Simulation summary

According to r2SCAN with HSE06 band edges, the YSi/Si(111) interface, with F segregated at the interface (remark: this method failed its lab check) has an n-type Schottky barrier of 0.54 eV and a p-type Schottky barrier of 0.58 eV.

According to r²SCAN, a-Al₂O₃ with a Ti₃Ta metal gate (remark: a learned potential made the glass; this method failed a lab check: effective work function on HfO₂) has a gate electrode EWF of 3.716 eV.

At the r2SCAN+rVV10 with HSE06 band edges level, cubic ZrOS(110) on top of cubic InSb(110) shows a valence band offset (ZrOS relative to InSb) of -2.22 eV and a conduction band offset (ZrOS relative to InSb) of 1.17 eV.

According to HSE06 with r2SCAN's spin-orbit shift, 1L-SnS/1L-HfS₂ has a calculated band gap Eg of HfS₂ of 2.007 eV and a calculated band gap Eg of SnS of 2.126 eV.

According to HSE, cubic BeTe(110) on top of tetragonal InGaP₂(112) [zincblende (110)] (remark: not checked against measurements) has a valence band offset (BeTe relative to InGaP₂) of 0.24 eV and a conduction band offset (BeTe relative to InGaP₂) of 0.83 eV.

At the HSE level, Fd-3m Ge(110) on P-4m2 Ga2AsP(100) [zincblende (110)], fit 3 (remark: this method missed its lab check) shows a valence band offset (Ge relative to Ga₂AsP) of 0.77 eV and a conduction band offset (Ge relative to Ga₂AsP) of -0.28 eV.

According to r2SCAN+rVV10, a cubic CuS₂(100)/orthorhombic Ag₂O₃(010) stack (remark: this method failed a lab check: work of separation) has a work of separation of 2.18 J/m2.

At the r2SCAN with HSE06 band edges level, the ScRh/AlGaN₂(101̄0) interface (remark: this method failed its lab check) shows an n-type Schottky barrier of 1.36 eV and a p-type Schottky barrier of 2.82 eV.